DFT results

Compound & Space group & Case & Method & Result \\
\hline
Co$_4$GaNi$_3$ & P4/mmm & - & DFT (PBEsol) & net spin moment 0.9 Bohr magnetons per atom \\
F$_6$LiNaZr & P312 & - & OFR2 & average volume per atom 12 A^3/atom \\
NbS$_4$Se$_4$W$_3$ & Imm2 & uniaxial strain ε = +2% along [001] & vdW-DF-C09 & calculated electronic band gap 0.0 eV \\
Ba$_2$O$_2$S$_2$Sn & P2$_1$/m & - & DFT (PBEsol) & average volume per atom 23 A^3/atom \\